crystal	symmetry	case	theory	remark	result
NaHZnSiO₄	P2₁2₁2₁	-	GLLB-SC	-	theoretical smallest direct gap 6.696 eV
Ti₄C₃N	Pm3̄m	on the lattice of Hf4C3N	PBE	-	ν_H 0.121; longitudinal wave velocity of the polycrystalline aggregate 7.422 km s⁻¹; polycrystalline transverse sound velocity 4.872 km s⁻¹; elastic Debye temperature θ_D 687.9 K
half-Heusler HfPtGe	F-43m	-	LDA (VWN)	doubtful	CBM effective mass 1.02 m0
ordered PdGe₀.₂₅Si₀.₇₅	Pm	+2.4% biaxial strain in the (001) plane	WC	-	theoretical band gap 0.00 eV
In₂AuGaP₄	Pmm2	-1.2% biaxial strain in the (100) plane	LDA	-	theoretical band gap 0.00 eV
CdZnCl4	-	sheet, on the lattice of MgZnCl4	HSE06	-	theoretical smallest direct gap 5.776 eV
bismuth nickel oxide	R3c	-	MACE-MPA-0 (machine-learned potential)	doubtful: it relaxed to a cell whose proportions differ from the given one's by over 8%	B_0 136 GPa
In₂Ga₃AlP₆	Cm	at 3 GPa	LDA	-	volume 18.9 Å^3/atom
half-Heusler ScPtSb	-	-	revPBE	-	theoretical smallest direct gap 1.117 eV
Ba3Fe2O5S	P4/mmm	-	MACE-MPA-0 (machine-learned potential)	-	volume 17.1 Å^3/atom
Mo2S3Te	-	sheet	r2SCAN	-	CBM effective mass 0.48 m0
Hf₃CN₂	P3̄m1	-	optB88-vdW	-	electronic DOS in a window of about ±0.2 eV centered on the Fermi energy 0.258 states/eV per atom